Computed values

We ran CHGNet 0.3.0 (machine-learned potential) on Zn2Pt2IrNiTa2 (C222) ((001) biaxial strain, ε = +1.6%) (remark: without LO-TO splitting) and found that its highest phonon wavenumber at q = 0 (without LO–TO splitting) is 154 cm⁻¹. We ran DFT-PBEsol on calcium pyroniobate (Ca2Nb2O7) (C2/m) and found that its ε_s is 11.2. In the lab, Ca2Nb2O7 (monoclinic, P21) shows a static permittivity of 45 (constant strain, 33 component). We ran MEAM (force field) on 27R-SiC (R3m) (+3% uniaxial strain along [1-100], other dimensions held) and found that its E(ε) − E(0) is 12.53 meV atom⁻¹ and its σ (uniaxial, tension positive) is 12.72 GPa. We ran r2SCAN0 on CuBa4LiC2O10 (I-42m) and found that its mean atomic volume is 13.9 A^3/atom. When Zn5Sc (F-43m) is calculated with PET-OMat-S (machine-learned potential), the mean atomic volume is 16.4 A^3/atom. When In4ZnP4Se (R3m) is calculated with r2SCAN+rVV10, the mean atomic volume is 25.0 A^3/atom. When CaBa2SeO6 (Fm-3m) is calculated with DFT-HSE06, the mean atomic volume is 13.7 A^3/atom. When Ga3AsSb2 (P6_3mc) is calculated with HISS, the mean atomic volume is 26.3 A^3/atom. We ran DFT-HSE06 on Al2CaSrSi2O8F2 (C2) and found that its calculated smallest valence-to-conduction band gap at the same k-point is 7.152 eV. When W2TaTi (Pmmm) is calculated with DFT-HSE06, the mean atomic volume is 16.4 A^3/atom. We ran DFT-PBEsol on Na3SeO4H (P-43m) and found that its calculated energy gap is 2.67 eV. When CaMgPCl (R-3m) is calculated with rVV10, the calculated energy gap is 2.09 eV. When SnAl2SrO6 (R-3) is calculated with r2SCAN+D3(BJ), the calculated energy gap is 4.61 eV. We ran r2SCAN+rVV10 on Co4Zr3Ge4 (Immm) ((001) biaxial strain, ε_∥ = -2.4%, ε_⊥ = 0) and found that its DOS near E_F (about ±0.4 eV) is 0.624 states/eV per atom, its E(ε) − E(0) is 23.85 meV atom⁻¹ and its mean in-plane stress σ_∥ (positive = tensile) is -11.62 GPa. When Au5Mn (P-62m) is calculated with DFT-HSE06, the formation enthalpy is -0.17 eV atom⁻¹. We ran MN12-SX on KCs2OBr (P4/mmm) (remark: doubtful: the run may have ended in a false, metastable or unconverged electronic or spin state) and found that its calculated smallest valence-to-conduction band gap at the same k-point is 0.785 eV.